Simulation summary

crystal, system, theory, remark, result
a free-standing (011) film of 8 cation layers cut from polar orthorhombic (Pca21) ZrO2, "polar axis c, with 5 H2O taken up on each face per 38 Å² cell", r2SCAN+rVV10, not checked against measurements, change from the bulk in the spacing between cation layers 1 and 2 (counted from the polarization's positive face) -8.7 %; change from the bulk in the spacing between cation layers 2 and 3 (counted from the polarization's positive face) 3.7 %; change from the bulk in the spacing between cation layers 3 and 4 (counted from the polarization's positive face) 0.1 %; change from the bulk in the spacing between cation layers 4 and 5 (counted from the polarization's positive face) 1.5 %; change from the bulk in the spacing between cation layers 5 and 6 (counted from the polarization's positive face) 0.5 %; change from the bulk in the spacing between cation layers 6 and 7 (counted from the polarization's positive face) -0.8 %
a free-standing (201) film of 5 cation layers cut from antipolar orthorhombic (Pbca) Hf0.5Zr0.5O2, "indexed on a 10.0 × 5.2 × 5.1 Å cell, Hf and Zr in alternate planes, bare", r2SCAN+rVV10, this method missed its lab check; it may have no barrier to the lower form; only metastable, change from the bulk in the spacing between cation layers 1 and 2 (counted from the face with the higher vacuum level) -23.1 %; change from the bulk in the spacing between cation layers 2 and 3 (counted from the face with the higher vacuum level) 13.8 %; change from the bulk in the spacing between cation layers 3 and 4 (counted from the face with the higher vacuum level) -2.6 %; change from the bulk in the spacing between cation layers 4 and 5 (counted from the face with the higher vacuum level) -5.2 %
free-standing rhombohedral (R3) HfO2(111) slab with 5 cation layers, "indexed on a 5.1 × 5.1 × 5.1 Å cell, with 1 × (OH⁻ added on the positive face and H⁺ added on the negative face) per 44 Å² cell, faces named by its polarization as cut", r2SCAN+rVV10, "not checked against measurements; the film left that phase as it relaxed, and what it became depends on the search", change from the bulk in the spacing between cation layers 1 and 2 (counted from the polarization's positive face) -1.5 %; change from the bulk in the spacing between cation layers 2 and 3 (counted from the polarization's positive face) -1.9 %; change from the bulk in the spacing between cation layers 3 and 4 (counted from the polarization's positive face) -1.6 %; change from the bulk in the spacing between cation layers 4 and 5 (counted from the polarization's positive face) -2.0 %